Calculated properties

Bi2OS2 in No. 12 was studied in AMSET without the carriers' screening of phonons (r²SCAN's bands fitted to HSE06's, with spin-orbit coupling), where its mobility of electrons at 600 K by AMSET equals 11 cm²/(V s), its peak power factor with electrons at 600 K by AMSET equals 8.4 μW/(cm K²), its Seebeck coefficient with 10¹⁹ electrons per cm³ at 600 K by AMSET equals -385 μV/K, its peak figure of merit with electrons at 600 K for an assumed lattice equals 0.35, its mobility of electrons at 600 K by AMSET along the second-best axis equals 4 cm²/(V s) and its rate at which polar phonons scatter electrons in the pure crystal at 600 K equals 281.7 per ps.

Within AMSET without the carriers' screening of phonons (r²SCAN's bands fitted to HSE06's, with spin-orbit coupling), copper indium aluminum selenide (Cu2InAlSe4) in No. 82 is found to have a mobility of electrons at 600 K by AMSET of 248 cm²/(V s), a peak power factor with electrons at 600 K by AMSET of 7.0 μW/(cm K²), a Seebeck coefficient with 10¹⁹ electrons per cm³ at 600 K by AMSET of -162 μV/K, a peak figure of merit with electrons at 600 K for an assumed lattice of 0.33, a mobility of electrons at 600 K by AMSET along the second-best axis of 256 cm²/(V s) and a rate at which polar phonons scatter electrons in the pure crystal at 600 K of 41.2 per ps.

Within AMSET without the carriers' screening of phonons (r²SCAN's bands fitted to HSE06's, with spin-orbit coupling), Al2GeS in No. 122 is found to have a mobility of electrons at 600 K by AMSET of 76 cm²/(V s), a peak power factor with electrons at 600 K by AMSET of 18.9 μW/(cm K²), a Seebeck coefficient with 10¹⁹ electrons per cm³ at 600 K by AMSET of -322 μV/K, a peak figure of merit with electrons at 600 K for an assumed lattice of 0.63, a mobility of electrons at 600 K by AMSET along the second-best axis of 70 cm²/(V s) and a rate at which polar phonons scatter electrons in the pure crystal at 600 K of 53.8 per ps.

Within AMSET without the carriers' screening of phonons (r²SCAN's bands fitted to HSE06's, with spin-orbit coupling), NaSb3O4Br2 in Amm2 is found to have a mobility of electrons at 600 K by AMSET of 6 cm²/(V s), a peak power factor with electrons at 600 K by AMSET of 2.5 μW/(cm K²), a Seebeck coefficient with 10¹⁹ electrons per cm³ at 600 K by AMSET of -326 μV/K, a peak figure of merit with electrons at 600 K for an assumed lattice of 0.12, a mobility of electrons at 600 K by AMSET along the second-best axis of 8 cm²/(V s) and a rate at which polar phonons scatter electrons in the pure crystal at 600 K of 418.2 per ps.

Within AMSET without the carriers' screening of phonons (r²SCAN's bands fitted to HSE06's, with spin-orbit coupling), Na2MgSiO4 in No. 7 is found to have a mobility of electrons at 600 K by AMSET of 11 cm²/(V s), a peak power factor with electrons at 600 K by AMSET of 1.4 μW/(cm K²), a Seebeck coefficient with 10¹⁹ electrons per cm³ at 600 K by AMSET of -263 μV/K, a peak figure of merit with electrons at 600 K for an assumed lattice of 0.08, a mobility of electrons at 600 K by AMSET along the second-best axis of 11 cm²/(V s) and a rate at which polar phonons scatter electrons in the pure crystal at 600 K of 320.1 per ps.

Within AMSET without the carriers' screening of phonons (r²SCAN's bands fitted to HSE06's, with spin-orbit coupling), magnesium zinc selenide (Mg4ZnSe5) in No. 160 is found to have a mobility of electrons at 600 K by AMSET of 61 cm²/(V s), a peak power factor with electrons at 600 K by AMSET of 2.5 μW/(cm K²), a Seebeck coefficient with 10¹⁹ electrons per cm³ at 600 K by AMSET of -185 μV/K, a peak figure of merit with electrons at 600 K for an assumed lattice of 0.14, a mobility of electrons at 600 K by AMSET along the second-best axis of 72 cm²/(V s) and a rate at which polar phonons scatter electrons in the pure crystal at 600 K of 125.7 per ps.

InGeSe3 in R-3 (temperature: 600, bands: hse06, carriers: electrons, doping: 19) was studied in AMSET without the carriers' screening of phonons (r²SCAN's bands fitted to HSE06's, with spin-orbit coupling), where its mobility of electrons at 600 K by AMSET equals 136 cm²/(V s), its mobility of electrons at 600 K by AMSET along the second-best axis equals 162 cm²/(V s), its share of polar phonons in the pure crystal's scattering of electrons at 600 K equals 96 %, its rate at which polar phonons scatter electrons in the pure crystal at 600 K equals 77.7 per ps, its mobility with 10¹⁹ electrons per cm³ at 600 K by AMSET equals 110 cm²/(V s) and its conductivity with 10¹⁹ electrons per cm³ at 600 K by AMSET equals 176 S/cm.

barium tin sulfide (BaSnS2) in No. 14 was studied in AMSET without the carriers' screening of phonons (r²SCAN's bands fitted to HSE06's, with spin-orbit coupling), where its mobility of electrons at 600 K by AMSET equals 8 cm²/(V s), its peak power factor with electrons at 600 K by AMSET equals 7.6 μW/(cm K²), its Seebeck coefficient with 10¹⁹ electrons per cm³ at 600 K by AMSET equals -423 μV/K, its peak figure of merit with electrons at 600 K for an assumed lattice equals 0.36, its mobility of electrons at 600 K by AMSET along the second-best axis equals 8 cm²/(V s) and its rate at which polar phonons scatter electrons in the pure crystal at 600 K equals 328.5 per ps.

LiBC4N4 in P-43m was studied in AMSET without the carriers' screening of phonons (r²SCAN's bands fitted to HSE06's, with spin-orbit coupling), where its mobility of electrons at 600 K by AMSET equals 1 cm²/(V s), its peak power factor with electrons at 600 K by AMSET equals 5.0 μW/(cm K²), its Seebeck coefficient with 10¹⁹ electrons per cm³ at 600 K by AMSET equals -600 μV/K, its peak figure of merit with electrons at 600 K for an assumed lattice equals 0.27, its mobility of electrons at 600 K by AMSET along the second-best axis equals 1 cm²/(V s) and its rate at which polar phonons scatter electrons in the pure crystal at 600 K equals 480.6 per ps.

MgTe in F-43m (temperature: 600, carriers: electrons, doping: 19) was studied in AMSET, without screening, in r²SCAN with spin-orbit coupling, where its mobility of electrons at 600 K by AMSET equals 39 cm²/(V s), its Seebeck coefficient with 10¹⁹ electrons per cm³ at 600 K by AMSET equals -346 μV/K and its peak power factor with electrons at 600 K by AMSET equals 12.6 μW/(cm K²).

Ca2AsI in No. 166 was studied in AMSET without the carriers' screening of phonons (r²SCAN's bands fitted to HSE06's, with spin-orbit coupling), where its mobility of electrons at 600 K by AMSET equals 13 cm²/(V s), its peak power factor with electrons at 600 K by AMSET equals 9.1 μW/(cm K²), its Seebeck coefficient with 10¹⁹ electrons per cm³ at 600 K by AMSET equals -395 μV/K, its peak figure of merit with electrons at 600 K for an assumed lattice equals 0.39, its mobility of electrons at 600 K by AMSET along the second-best axis equals 13 cm²/(V s) and its rate at which polar phonons scatter electrons in the pure crystal at 600 K equals 300.2 per ps.

RbIn5S8 in C2/m was studied in AMSET without the carriers' screening of phonons (r²SCAN's bands fitted to HSE06's, with spin-orbit coupling), where its mobility of electrons at 600 K by AMSET equals 34 cm²/(V s), its peak power factor with electrons at 600 K by AMSET equals 2.6 μW/(cm K²), its Seebeck coefficient with 10¹⁹ electrons per cm³ at 600 K by AMSET equals -204 μV/K, its peak figure of merit with electrons at 600 K for an assumed lattice equals 0.12, its mobility of electrons at 600 K by AMSET along the second-best axis equals 38 cm²/(V s) and its rate at which polar phonons scatter electrons in the pure crystal at 600 K equals 222.7 per ps.

Within AMSET without the carriers' screening of phonons (r²SCAN's bands fitted to HSE06's, with spin-orbit coupling), hafnium zirconium nitride (Hf2ZrN4) in No. 63 is found to have a mobility of electrons at 600 K by AMSET of 29 cm²/(V s), a peak power factor with electrons at 600 K by AMSET of 6.9 μW/(cm K²), a Seebeck coefficient with 10¹⁹ electrons per cm³ at 600 K by AMSET of -302 μV/K, a peak figure of merit with electrons at 600 K for an assumed lattice of 0.31, a mobility of electrons at 600 K by AMSET along the second-best axis of 23 cm²/(V s) and a rate at which polar phonons scatter electrons in the pure crystal at 600 K of 114.0 per ps.

Within AMSET without the carriers' screening of phonons (r²SCAN's bands fitted to HSE06's, with spin-orbit coupling), calcium bismuth telluride (CaBi2Te4) in No. 166 is found to have a mobility of electrons at 600 K by AMSET of 114 cm²/(V s), a peak power factor with electrons at 600 K by AMSET of 3.6 μW/(cm K²), a Seebeck coefficient with 10¹⁹ electrons per cm³ at 600 K by AMSET of -141 μV/K, a peak figure of merit with electrons at 600 K for an assumed lattice of 0.17, a mobility of electrons at 600 K by AMSET along the second-best axis of 164 cm²/(V s) and a rate at which polar phonons scatter electrons in the pure crystal at 600 K of 96.4 per ps.

Within AMSET without the carriers' screening of phonons (r²SCAN's bands fitted to HSE06's, with spin-orbit coupling), Cd3TeS2 in No. 43 is found to have a mobility of electrons at 600 K by AMSET of 119 cm²/(V s), a peak power factor with electrons at 600 K by AMSET of 3.8 μW/(cm K²), a Seebeck coefficient with 10¹⁹ electrons per cm³ at 600 K by AMSET of -159 μV/K, a peak figure of merit with electrons at 600 K for an assumed lattice of 0.19, a mobility of electrons at 600 K by AMSET along the second-best axis of 117 cm²/(V s) and a rate at which polar phonons scatter electrons in the pure crystal at 600 K of 89.7 per ps.

Within AMSET without the carriers' screening of phonons (r²SCAN's bands fitted to HSE06's, with spin-orbit coupling), magnesium antimonide (MgSb2) in No. 98 is found to have a mobility of electrons at 600 K by AMSET of 111 cm²/(V s), a peak power factor with electrons at 600 K by AMSET of 47.2 μW/(cm K²), a Seebeck coefficient with 10¹⁹ electrons per cm³ at 600 K by AMSET of -384 μV/K, a peak figure of merit with electrons at 600 K for an assumed lattice of 1.45, a mobility of electrons at 600 K by AMSET along the second-best axis of 133 cm²/(V s) and a rate at which polar phonons scatter electrons in the pure crystal at 600 K of 47.2 per ps.

Within AMSET without the carriers' screening of phonons (r²SCAN's bands fitted to HSE06's, with spin-orbit coupling), lanthanum yttrium sulfide (LaY3S6) in No. 11 is found to have a mobility of electrons at 600 K by AMSET of 9 cm²/(V s), a peak power factor with electrons at 600 K by AMSET of 2.7 μW/(cm K²), a Seebeck coefficient with 10¹⁹ electrons per cm³ at 600 K by AMSET of -327 μV/K, a peak figure of merit with electrons at 600 K for an assumed lattice of 0.15, a mobility of electrons at 600 K by AMSET along the second-best axis of 8 cm²/(V s) and a rate at which polar phonons scatter electrons in the pure crystal at 600 K of 269.9 per ps.

Within AMSET without the carriers' screening of phonons (r²SCAN's bands fitted to HSE06's, with spin-orbit coupling), wurtz-stannite Cu2HgSiS4 is found to have a mobility of electrons at 600 K by AMSET of 59 cm²/(V s), a peak power factor with electrons at 600 K by AMSET of 4.1 μW/(cm K²), a Seebeck coefficient with 10¹⁹ electrons per cm³ at 600 K by AMSET of -216 μV/K, a peak figure of merit with electrons at 600 K for an assumed lattice of 0.21, a mobility of electrons at 600 K by AMSET along the second-best axis of 61 cm²/(V s) and a rate at which polar phonons scatter electrons in the pure crystal at 600 K of 102.4 per ps.

Within AMSET without the carriers' screening of phonons (r²SCAN's bands fitted to HSE06's, with spin-orbit coupling), lead bismuth selenide (PbBi2Se4) in No. 166 is found to have a mobility of electrons at 600 K by AMSET of 165 cm²/(V s), a peak power factor with electrons at 600 K by AMSET of 3.1 μW/(cm K²), a Seebeck coefficient with 10¹⁹ electrons per cm³ at 600 K by AMSET of -128 μV/K, a peak figure of merit with electrons at 600 K for an assumed lattice of 0.14, a mobility of electrons at 600 K by AMSET along the second-best axis of 216 cm²/(V s) and a rate at which polar phonons scatter electrons in the pure crystal at 600 K of 79.7 per ps.

AgZn2GaSe2S2 in No. 8 was studied in AMSET without the carriers' screening of phonons (r²SCAN's bands fitted to HSE06's, with spin-orbit coupling), where its mobility of electrons at 600 K by AMSET equals 68 cm²/(V s), its peak power factor with electrons at 600 K by AMSET equals 3.9 μW/(cm K²), its Seebeck coefficient with 10¹⁹ electrons per cm³ at 600 K by AMSET equals -203 μV/K, its peak figure of merit with electrons at 600 K for an assumed lattice equals 0.20, its mobility of electrons at 600 K by AMSET along the second-best axis equals 61 cm²/(V s) and its rate at which polar phonons scatter electrons in the pure crystal at 600 K equals 101.5 per ps.

Within AMSET without the carriers' screening of phonons (r²SCAN's bands fitted to HSE06's, with spin-orbit coupling), Bi2AsS2 in No. 12 is found to have a mobility of electrons at 600 K by AMSET of 42 cm²/(V s), a peak power factor with electrons at 600 K by AMSET of 11.1 μW/(cm K²), a Seebeck coefficient with 10¹⁹ electrons per cm³ at 600 K by AMSET of -148 μV/K, a peak figure of merit with electrons at 600 K for an assumed lattice of 0.39, a mobility of electrons at 600 K by AMSET along the second-best axis of 26 cm²/(V s) and a rate at which polar phonons scatter electrons in the pure crystal at 600 K of 105.8 per ps.

Ga2TeSe2 in No. 109 was studied in AMSET without the carriers' screening of phonons (r²SCAN's bands fitted to HSE06's, with spin-orbit coupling), where its mobility of electrons at 600 K by AMSET equals 34 cm²/(V s), its peak power factor with electrons at 600 K by AMSET equals 18.1 μW/(cm K²), its Seebeck coefficient with 10¹⁹ electrons per cm³ at 600 K by AMSET equals -394 μV/K, its peak figure of merit with electrons at 600 K for an assumed lattice equals 0.73, its mobility of electrons at 600 K by AMSET along the second-best axis equals 33 cm²/(V s) and its rate at which polar phonons scatter electrons in the pure crystal at 600 K equals 112.2 per ps.

Within AMSET without the carriers' screening of phonons (r²SCAN's bands fitted to HSE06's, with spin-orbit coupling), Zn2Si2AsP3 in C2 is found to have a mobility of electrons at 600 K by AMSET of 147 cm²/(V s), a peak power factor with electrons at 600 K by AMSET of 39.8 μW/(cm K²), a Seebeck coefficient with 10¹⁹ electrons per cm³ at 600 K by AMSET of -373 μV/K, a peak figure of merit with electrons at 600 K for an assumed lattice of 1.26, a mobility of electrons at 600 K by AMSET along the second-best axis of 139 cm²/(V s) and a rate at which polar phonons scatter electrons in the pure crystal at 600 K of 26.5 per ps.

Within AMSET without the carriers' screening of phonons (r²SCAN's bands fitted to HSE06's, with spin-orbit coupling), SrGeSe2 in No. 26 is found to have a mobility of electrons at 600 K by AMSET of 35 cm²/(V s), a peak power factor with electrons at 600 K by AMSET of 4.9 μW/(cm K²), a Seebeck coefficient with 10¹⁹ electrons per cm³ at 600 K by AMSET of -258 μV/K, a peak figure of merit with electrons at 600 K for an assumed lattice of 0.24, a mobility of electrons at 600 K by AMSET along the second-best axis of 38 cm²/(V s) and a rate at which polar phonons scatter electrons in the pure crystal at 600 K of 145.7 per ps.

Within AMSET without the carriers' screening of phonons (r²SCAN's bands fitted to HSE06's, with spin-orbit coupling), copper beryllium gallium selenide (CuBeGaSe3) in No. 20 (temperature: 600, bands: hse06, carriers: electrons, doping: 19) is found to have a mobility of electrons at 600 K by AMSET of 171 cm²/(V s), a mobility of electrons at 600 K by AMSET along the second-best axis of 186 cm²/(V s), a share of polar phonons in the pure crystal's scattering of electrons at 600 K of 93 %, a rate at which polar phonons scatter electrons in the pure crystal at 600 K of 44.1 per ps, a mobility with 10¹⁹ electrons per cm³ at 600 K by AMSET of 104 cm²/(V s) and a conductivity with 10¹⁹ electrons per cm³ at 600 K by AMSET of 167 S/cm.

Sn4TeS3 in Pm (temperature: 600, bands: hse06, carriers: electrons, doping: 19) was studied in AMSET without the carriers' screening of phonons (r²SCAN's bands fitted to HSE06's, with spin-orbit coupling), where its mobility of electrons at 600 K by AMSET equals 35 cm²/(V s), its mobility of electrons at 600 K by AMSET along the second-best axis equals 25 cm²/(V s), its share of polar phonons in the pure crystal's scattering of electrons at 600 K equals 93 %, its rate at which polar phonons scatter electrons in the pure crystal at 600 K equals 97.8 per ps, its mobility with 10¹⁹ electrons per cm³ at 600 K by AMSET equals 32 cm²/(V s) and its conductivity with 10¹⁹ electrons per cm³ at 600 K by AMSET equals 52 S/cm.

LaBO3 in Pnma was studied in AMSET without the carriers' screening of phonons (r²SCAN's bands fitted to HSE06's, with spin-orbit coupling), where its mobility of electrons at 600 K by AMSET equals 0.0 cm²/(V s), its peak power factor with electrons at 600 K by AMSET equals 1.7 μW/(cm K²), its Seebeck coefficient with 10¹⁹ electrons per cm³ at 600 K by AMSET equals -553 μV/K, its peak figure of merit with electrons at 600 K for an assumed lattice equals 0.10, its mobility of electrons at 600 K by AMSET along the second-best axis equals 0.0 cm²/(V s) and its rate at which polar phonons scatter electrons in the pure crystal at 600 K equals 967.0 per ps.

Within AMSET without the carriers' screening of phonons (r²SCAN's bands fitted to HSE06's, with spin-orbit coupling), Cu2CdSiSe4 in No. 121 (temperature: 600, bands: hse06, carriers: electrons, doping: 19) is found to have a mobility of electrons at 600 K by AMSET of 209 cm²/(V s), a mobility of electrons at 600 K by AMSET along the second-best axis of 205 cm²/(V s), a share of polar phonons in the pure crystal's scattering of electrons at 600 K of 94 %, a rate at which polar phonons scatter electrons in the pure crystal at 600 K of 48.7 per ps, a mobility with 10¹⁹ electrons per cm³ at 600 K by AMSET of 148 cm²/(V s) and a conductivity with 10¹⁹ electrons per cm³ at 600 K by AMSET of 237 S/cm.

MgHgSe2 in Pmn21 (temperature: 600, bands: hse06, carriers: electrons, doping: 19) was studied in AMSET without the carriers' screening of phonons (r²SCAN's bands fitted to HSE06's, with spin-orbit coupling), where its mobility of electrons at 600 K by AMSET equals 75 cm²/(V s), its mobility of electrons at 600 K by AMSET along the second-best axis equals 72 cm²/(V s), its share of polar phonons in the pure crystal's scattering of electrons at 600 K equals 98 %, its rate at which polar phonons scatter electrons in the pure crystal at 600 K equals 143.2 per ps, its mobility with 10¹⁹ electrons per cm³ at 600 K by AMSET equals 64 cm²/(V s) and its conductivity with 10¹⁹ electrons per cm³ at 600 K by AMSET equals 102 S/cm.

rhodium tin sulfide (RhSnS) in No. 14 was studied in AMSET without the carriers' screening of phonons (r²SCAN's bands fitted to HSE06's, with spin-orbit coupling), where its mobility of electrons at 600 K by AMSET equals 12 cm²/(V s), its peak power factor with electrons at 600 K by AMSET equals 39.7 μW/(cm K²), its Seebeck coefficient with 10¹⁹ electrons per cm³ at 600 K by AMSET equals -459 μV/K, its peak figure of merit with electrons at 600 K for an assumed lattice equals 1.19, its mobility of electrons at 600 K by AMSET along the second-best axis equals 10 cm²/(V s) and its rate at which polar phonons scatter electrons in the pure crystal at 600 K equals 77.2 per ps.

β-GaSe in P63/mmc was studied in AMSET without the carriers' screening of phonons (r²SCAN's bands fitted to HSE06's, with spin-orbit coupling), where its mobility of electrons at 600 K by AMSET equals 113 cm²/(V s), its peak power factor with electrons at 600 K by AMSET equals 34.6 μW/(cm K²), its Seebeck coefficient with 10¹⁹ electrons per cm³ at 600 K by AMSET equals -313 μV/K, its peak figure of merit with electrons at 600 K for an assumed lattice equals 0.78, its mobility of electrons at 600 K by AMSET along the second-best axis equals 117 cm²/(V s) and its rate at which polar phonons scatter electrons in the pure crystal at 600 K equals 56.6 per ps.

Cu2ZnGeTe2S2 in No. 31 was studied in AMSET without the carriers' screening of phonons (r²SCAN's bands fitted to HSE06's, with spin-orbit coupling), where its mobility of electrons at 600 K by AMSET equals 27 cm²/(V s), its peak power factor with electrons at 600 K by AMSET equals 19.0 μW/(cm K²), its Seebeck coefficient with 10¹⁹ electrons per cm³ at 600 K by AMSET equals -440 μV/K, its peak figure of merit with electrons at 600 K for an assumed lattice equals 0.78, its mobility of electrons at 600 K by AMSET along the second-best axis equals 30 cm²/(V s) and its rate at which polar phonons scatter electrons in the pure crystal at 600 K equals 71.2 per ps.